DFT results

Crystal & Symmetry & Case & Method & Remark & Energy difference ΔE with respect to the P3m1 arrangement having 25% dissimilar-atom pairs [meV per atom] \\
\hline
InGaP2 & P3m1 & P3m1 order with 12% unlike pairs & revPBE+D3(BJ) & doubtful: it includes the strain energy of another functional's geometry & 0.312 \\
PtSSe & P-3m1 & P-3m1 order with 25% unlike pairs & r2SCAN+D3(BJ) & doubtful: it includes the strain energy of another functional's geometry & 2.159 \\
trigonal Ga3Al5N8 & P3m1 & ordered P3m1 structure with 12% unlike-atom pairs & DFT (PBEsol) & - & -0.810 \\
trigonal Cd2STe & P3m1 & ordered P3m1 structure with 12% unlike-atom pairs & PBE+D3(BJ) & - & -0.674 \\